Calculated properties

Within MACE-MPA-0 (machine-learned potential), a neutral bromine vacancy defect (Vac_Br) in Zn2PBr (P-4m2, #115) (32-atom cell, from the pure elements) is found to have a formation energy of 2.50 eV.